Computed values

Formula; Space group; Case; Theory; Remark; Result
hexagonal Hf2W2C3Si; P6_3/mmc; P_C defect (next to 6 W), 16.7% P-doped; LAK; -; density of electronic states g(E) within roughly 0.4 eV on either side of the Fermi level 0.361 states/eV per atom
trigonal ordered Hf0.5Zr0.5C; P3m1; Ta_Zr defect (site 2 of 3), 1 out of 9; PBEsol; -; density of electronic states g(E) within roughly 0.4 eV on either side of the Fermi level 0.161 states/eV per atom
CsPO3; Pnma; neutral Cs vacancy, 40-atom cell; PBEsol; doubtful: the cell isn't fully relaxed; "net μ_spin per cell 0.355 μ_B; largest local spin magnetic moment μ_spin 0.073 μ_B"
orthorhombic TaPt5; Cmmm; (010) surface, d_slab = 5.9 Å; MACE-MPA-0 (machine-learned potential); -; specific surface energy 1.48 J/m^2
tetragonal Ba2MgAu4Si3; P-4m2; -; PBEsol; -; density of electronic states g(E) within roughly 0.4 eV on either side of the Fermi level 0.420 states/eV per atom
tetragonal SrAgO2; P4/mmm; -; PBEsol; -; density of electronic states g(E) within roughly 0.4 eV on either side of the Fermi level 0.150 states/eV per atom
RuAg6Ir2; Immm; -; optB88-vdW; doubtful: it includes the strain energy of another functional's geometry; formation energy per atom 0.50 eV atom⁻¹
tetragonal NiZnAs; P4/nmm; -; LDA; -; atomic volume 13.7 Å3/atom
orthorhombic Ga6P2As3Sb; Pmm2; In_Ga defect (site 1 of 4), 1 out of 12; HSE06; doubtful: it includes the strain energy of another functional's geometry; substitution energy E_sub 0.39 eV
orthorhombic Zr2TaGe6; C222; -; PBEsol; -; bulk modulus K 138 GPa
orthorhombic HfPd; Cmcm; -; HSE06; -; density of electronic states g(E) within roughly 0.4 eV on either side of the Fermi level 0.462 states/eV per atom
tetragonal ordered NaIn0.5Ga0.5Se2; I-4; -; HSE06; -; atomic volume 28.8 Å3/atom
tetragonal Rb2WClI5; I4mm; -; PBEsol; -; formation energy per atom -0.94 eV atom⁻¹
vacancy-ordered double perovskite Rb2HfCl6; Fm-3m; neutral Hf interstitial, 36-atom cell; HSE06; doubtful: the moment doesn't fit the electron count, so bands are partly filled on this k-mesh; "computed largest gap near E_F 4.325 eV; computed occupied-unoccupied gap 0.000 eV; net μ_spin per cell 2.5 μ_B; largest local spin magnetic moment μ_spin 0.994 μ_B"
rhombohedral Hf2PSe; R3m; As_P defect, 25% As-doped; rSCAN; -; density of electronic states g(E) within roughly 0.4 eV on either side of the Fermi level 0.559 states/eV per atom
hexagonal KCuS; P6_3/mmc; neutral V_S defect, 24-atom simulation cell, with respect to the elemental phases; HSE06; doubtful: it includes the strain energy of another functional's geometry; defect formation energy 3.80 eV
tetragonal aluminium phosphide (AlP); P4_2/mnm; (001) surface, d_slab = 3.9 Å; HSE06; -; specific surface energy 0.81 J/m^2
orthorhombic KHgC2N2I; Cmcm; Ba_K defect, 1 out of 6; N12; doubtful: it includes the strain energy of another functional's geometry; substitution energy E_sub -0.46 eV
Mn2Fe9Co5; P4/mmm; neutral Mn vacancy (site 1 of 2), 32-atom cell; PBEsol; -; "density of electronic states g(E) within roughly 0.4 eV on either side of the Fermi level 0.891 states/eV per atom; spin polarisation near the Fermi level -4.24 %; net μ_spin per cell 66.28 μ_B; largest local spin magnetic moment μ_spin 2.654 μ_B"
IrCo5Al2; Amm2; neutral Co vacancy (site 2 of 3), 32-atom cell; r2SCAN; doubtful: a reported test of magnetic order or of stability may not show what is said of it; "avg. 1NN radial relaxation around the defect (+ outward, − inward) -0.039 Å; largest displacement magnitude among host-lattice atoms 0.567 Å"
cubic MgMoFe4; F-43m; -; LDA; doubtful; "density of electronic states g(E) within roughly 0.4 eV on either side of the Fermi level 1.158 states/eV per atom; spin polarisation near the Fermi level -7.20 %; largest local spin magnetic moment μ_spin 1.609 μ_B"
orthorhombic Nb8Sn3AuC4; Imm2; -; r2SCAN; -; "density 8.907 g/cc; mean nearest-neighbor separation 2.379 Å; length of lattice vector a 3.223 Å; lattice parameter b 27.94 Å; c 5.567 Å; mean Au–neighbor distance (12 nearest neighbors) 3.096 Å"
RhPt3In; -; (001) film, about 8 Å thick ({110} on the underlying tetragonal axes); rev-vdW-DF2; -; computed bandgap 0.00 eV
tetragonal CaMgYZn; P4mm; (110) surface, d_slab = 7.6 Å; HSE12s; -; density of electronic states g(E) within roughly 0.2 eV on either side of the Fermi level 0.781 states/eV per atom
trigonal Ta3TiV2C6; P3m1; Ge_C defect (site 2 of 6), 1 out of 24; MS1; doubtful: the cells may differ in a second way, such as a distortion that only some of them made, so their differences needn't come from the stated change; density of electronic states g(E) within roughly 0.4 eV on either side of the Fermi level 0.364 states/eV per atom
Ti3PdAl2; Cmmm; (100) surface, 5.7 Å film; r2SCAN; -; work function Φ 3.92 eV
Cr3Si-type Mo3Al; -; In_Al defect, 6.25% In-doped; OFR2; -; density of electronic states g(E) within roughly 0.4 eV on either side of the Fermi level 0.463 states/eV per atom
tetragonal LaRhNiAl2; P4/nmm; (100) surface, d_slab = 6.4 Å; HSEsol; doubtful: it includes the strain energy of another functional's geometry; specific surface energy 1.60 J/m^2
CsBC2F8; P21/m; (010) surface, 7.5 Å film; N12; doubtful: it includes the strain energy of another functional's geometry; specific surface energy 0.03 J/m^2
hexagonal Ba4Mg2RhCu; P-6m2; neutral Rh_Mg defect (next to 3 Cu), 32-atom simulation cell, with respect to the elemental phases; vdW-DF2; doubtful: it includes the strain energy of another functional's geometry; defect formation energy -0.93 eV
cubic AuSb; Fm-3m; neutral Ar_i defect, in the antimony-rich limit, using a cell of 32 atoms; PBEsol; doubtful: the cells may differ in a second way, such as a distortion that only some of them made, so their differences needn't come from the stated change; defect formation energy 2.73 eV
WRh3Al2; -; (101) film, approximately 11 Å in thickness, {301}-oriented with respect to the parent tetragonal axes; r2SCAN; -; work function Φ 3.99 eV